At the PET-MAD-S 1.6 (machine-learned potential) level, InGa5N6 in P3m1 (-1% equibiaxial strain in (0001)) shows a mean atomic volume of 11.9 Å3/atom.
At the r2SCAN+rVV10 level, AlInScN3 in Cm (remark: doubtful: it includes the strain energy of another functional's geometry) shows a ΔE_f of -1.14 eV atom⁻¹.
According to DFT-PBE, ordered Ba0.5Ca0.5RuO3 in P4/mmm (cell parameters taken from BaSrRu2O6) has a ⟨d_NN⟩ of 2.152 Å and an average distance from the Ca site to its 12 nearest neighbors of 2.771 Å.
At the DFT-PBEsol level, ordered Hf0.5Zr0.25Ti0.25O2 in Pmm2 (under an applied pressure of 4.5 GPa) shows a maximum first-shell bond length around oxygen of 2.565 Å and a relative change in volume ΔV/V_0 of -2.387 %.
At the DFT-PBEsol level, SnPt8Sc2Sb in R3m (under an applied pressure of 3 GPa) shows a unit cell dimension a of 5.253 Å, a c-axis lattice parameter of 25.82 Å, a crystallographic density D_x of 15.27 g/cc, a ⟨d_NN⟩ of 2.753 Å and an average distance from the Sn site to its 16 nearest neighbors of 3.104 Å.
According to DFT-PBE, TlCl in Cmcm (-0.5% biaxial strain in the (100) plane) has an electron effective mass m* of 0.29 m_e. Measurements on unstrained TlCl (Pm-3m) find an electron mass of 0.56 m_e (polaron mass, low temperature, cyclotron resonance).
According to PET-OMat-S (machine-learned potential), PtMgAs2 in R3m (remark: without LO-TO splitting) has a highest Γ-point phonon frequency of 281 cm⁻¹.
According to DFT-r2SCAN, Ti3SrBa2O9 in Pmm2 (ε_[010] = +1%, uniaxial) has an energy relative to the unstrained structure of 0.911 meV/atom and a uniaxial tensile stress (negative in compression) of 2.299 GPa.
At the DFT-r2SCAN level, Ga2NI in P3m1 (remark: doubtful: it includes the strain energy of another functional's geometry) shows a ΔE_f of 0.07 eV atom⁻¹.
According to PET-OMat-S (machine-learned potential), ZrSi2-type TiGe2 has a relative energy E_rel (reference: Immm structure) of -126.9 meV/atom.
According to DFT-PBE, NiCo3Si8 in C2/m (ε_[100] = -1%, uniaxial) has an electronic density of states near the Fermi level (within about 0.4 eV) of 0.276 states/eV per atom, an energy relative to the unstrained structure of 1.025 meV/atom and a uniaxial tensile stress (negative in compression) of -2.275 GPa.
At the MACE-MPA-0 (machine-learned potential) level, Al2LuLaO6 in I-42m (remark: without LO-TO splitting) shows a highest Γ-point phonon frequency of 748 cm⁻¹.